According to PBEsol, GaAs (space group Fm-3m) (on the lattice of InAs) has an electronic DOS in a window of about ±0.2 eV centered on the Fermi energy of 0.678 states/eV per atom and a mean magnitude of the group velocity on the Fermi surface of 8.619 10⁵ m/s.
At the PBE level, VWN2 (space group Amm2) (+3% uniaxial strain along [001], other dimensions held) shows an electronic DOS in a window of about ±0.2 eV centered on the Fermi energy of 0.519 states/eV per atom.
At the RPBE level, SrMnO3 (space group Pm-3m) (remark: not the ground state; doubtful) shows an electronic DOS in a window of about ±0.2 eV centered on the Fermi energy of 0.367 states/eV per atom and a spin polarization ratio near the Fermi energy of 62.73 %.
At the PBE level, cubic ZrCo2 (space group Fd-3m, No. 227) shows an electronic DOS in a window of about ±0.2 eV centered on the Fermi energy of 1.222 states/eV per atom.